Calculated properties

Crystal, Space group, Method, Result
GaB2P2Sb, P3m1, GGA-PBEsol, G_VRH 81.17 GPa; Hill Young's modulus EH 195.0 GPa; elastic constant C11 218.1 GPa; elastic constant C12 54.03 GPa; elastic constant C13 43.68 GPa; elastic constant C33 262.0 GPa
cobalt gallium tin germanide (Co6Ga4Sn3Ge), C2, PET-OMat-S (machine-learned potential), G_VRH 47.19 GPa; Hill Young's modulus EH 125.2 GPa; max. Γ phonon freq. (computed cell) 272.2 cm⁻¹; alloy formation enthalpy from the Immm parent compounds Co3Ga2Ge2 and Co3Ga2Sn2 8.080 meV/atom; polycrystalline Poisson's ratio ν (Hill average) 0.327; longitudinal wave speed cL in a polycrystal 4.665 km/s